wurtzite GaN containing 8.33 at.% indium relative to total cations ((0001) film at +2% biaxial strain, one quasi-random Ga44In4N48 cell) was studied in LDA (remark: the same calculation in r2SCAN+rVV10 missed its lab check), where its in-plane optical dielectric constant (perpendicular to c) equals 6.05 and its optical dielectric constant along the c-axis equals 6.07.
The etch step (*Si)2(*SiH)GeH + H2O(g) → (*Si)2GeH(OH) + *SiH2 (H2O breaking the Ge-Si dimer bond) on Si0.5Ge0.5(100)-(2×1) with its dimer atoms each bearing one H (at a site where one Ge atom starts bonded to H at 1.54, Si at 2.40, Si at 2.41, Si at 2.44 Å, 1.22 nm² cell) was studied in r²SCAN+rVV10 (remark: not checked against measurements; one random arrangement of the alloy), where its adsorption energy before reaction (negative if bound) equals -0.26 eV and its reaction energy from the separated reactants to the product equals -0.01 eV.
CH3CH2CH3 on the Ru/Si-terminated CsCl-type RuSi(110) surface was studied in rev-vdW-DF2, where its ΔZPE of adsorption equals -0.02 eV, its total net Bader charge summed over the adsorbate atoms equals 0.00 e, its ΔΦ_ads at an area of 0.97 nm² per adsorbate equals -0.40 eV and its harmonic ν_max of the adsorbate equals 2996 cm^-1.
An O atom (bonded to 3 In and 1 Zn; 2.85 Å from the defect) at an O vacancy holding one H (charge +1; as H on metal; the missing O was bonded to 3 In; nearest metals In at 1.8 Å, In at 2.1 Å, In at 3.5 Å, In at 3.6 Å and In at 3.6 Å) in amorphous ternary oxide containing indium and zinc in a mole ratio of 2 to 1 was studied in r2SCAN (remark: such values missed their lab check; a learned potential made the glass; includes a lasting rearrangement of the glass), where its NQCC C_Q for ¹⁷O equals -2.74 MHz and its η_Q equals 0.25.
Cl⁺ fragment ion production via e⁻ + ReOCl2 → ReOCl + Cl⁺ + 2e⁻ in the gas phase was studied in B2GP-PLYP-D3(BJ)//ωB97X-D3(BJ) (remark: not checked against measurements), where its thermochemical threshold at 0 K equals 17.27 eV.
the bond-breaking step that turns adsorbed SiH2N(CH3)2 into adsorbed SiHN(CH3)2 plus hydrogen adatom on Co/Si-terminated CoSi(100) was studied in harmonic transition-state theory on rev-vdW-DF2 (remark: this method missed its lab check on barriers), where its log10 k_f(200 °C) in s⁻¹ equals 9.6, its log10 k_f(300 °C) in s⁻¹ equals 10.3, its log10 k_f(400 °C) in s⁻¹ equals 10.8 and its 300 °C reverse rate constant per site at unit coverages, log10(k/s⁻¹) equals 12.6.
An O atom (bonded to 1 In, 1 Ga and 2 Zn; 2.47 Å from the defect) at interstitial H (charge -1; as H on metal; nearest metals Zn at 1.6 Å, Zn at 1.7 Å, In at 3.2 Å, In at 3.4 Å and Zn at 3.4 Å) in low-density amorphous InGaZnO4 (5.53 g/cm³) was studied in LAK on r²SCAN geometries (remark: such values missed their lab check; a learned potential made the glass; usually not the lowest form at this charge), where its NQCC C_Q for ¹⁷O equals 2.68 MHz.
An In atom (neighbours O at 2.09, 2.12, 2.12, 2.15 and 2.24 Å; nearest metal Zn at 2.95 Å; 2.34 Å from the defect) at an O vacancy (charge +2; the missing O was bonded to 2 In and 2 Zn; nearest metals Zn at 1.9 Å, In at 2.2 Å, In at 2.3 Å, Zn at 2.6 Å and Ga at 3.2 Å) in a-InGaZnO (In:Ga:Zn = 5:1:6) was studied in LAK ΔSCF on r²SCAN geometries (remark: not checked against measurements; a learned potential made the glass; without the cell's charged background, about 0.2 eV higher per unit of positive charge), where its indium 3d core-level binding energy minus its mean value in the film without defects equals 0.10 eV.